First-principles data

I2K2NaORb [No. 107] | r²SCAN+D3(BJ) | computed lowest direct bandgap: 1.832 eV
As2BiMg4O12Sb [No. 38] | PBEsol | electron effective mass m*: 0.78 m₀
chalcopyrite cadmium germanium phosphide, uniaxial strain ε = -0.5% along [001] | PBEsol | min. optical phonon freq. at Γ (imag. as negative): 59.86 cm⁻¹
As4Ga4InP [No. 8] | r2SCAN | harmonic mean of the directional hole effective masses: 0.132 m₀ | frequency of the highest optical mode at Γ in the computed cell: 350.7 cm⁻¹
AlY [No. 221] | vdW-DF2 | electronic DOS in a window of about ±0.2 eV centered on the Fermi energy: 0.418 states/eV per atom | average electron speed at the Fermi level: 5.313 10⁵ m/s
B3KS5 [No. 1] | PBEsol | Debye temperature from elastic wave velocities: 264.7 K
OS2Sr3 [No. 164] | LDA (remark: without LO-TO splitting) | highest Γ-point phonon frequency: 343 cm⁻¹
Se8Te3W [No. 166] | r²SCAN+rVV10 | volume: 27.2 Å³/atom
Cd2CuInS4 [No. 121] | r2SCAN | volume: 23.2 Å³/atom
Cu3In [No. 221] | MS2 | E_f: -0.01 eV atom⁻¹
AlB2GaInN5 [No. 8], (001)-plane biaxial strain: -0.8% | r2SCAN | min. optical phonon freq. at Γ (imag. as negative): 117.0 cm⁻¹ | mean electronic dielectric constant ε_∞: 5.476 | zero-frequency electronic refractive index (directional average): 2.340
Ag2Ca [No. 74], (010)-plane biaxial strain: +1.5% | r²SCAN+D3(BJ)-ATM | computed band gap: 0.00 eV
PbSiGe2 [C2/m] | LDA | electronic DOS in a window of about ±0.2 eV centered on the Fermi energy: 0.087 states/eV per atom | shear modulus (VRH average): 40.26 GPa | isotropic Young's modulus in the Voigt–Reuss–Hill (VRH) scheme: 99.32 GPa | ν_VRH: 0.233 | longitudinal wave velocity of the polycrystalline aggregate: 4.241 km s⁻¹ | S-wave velocity of the polycrystalline material: 2.501 km s⁻¹
VMo3N4 [P-6m2], +3.6% shear strain between [0001] and [1-100] | LDA | electronic DOS in a window of about ±0.2 eV centered on the Fermi energy: 0.374 states/eV per atom
Mo4RuW [No. 123], in the unit cell of Ta4WRu | HSE06 | electronic DOS in a window of about ±0.2 eV centered on the Fermi energy: 0.676 states/eV per atom
InPtZr [No. 194] | MS0 | volume: 19.1 Å³/atom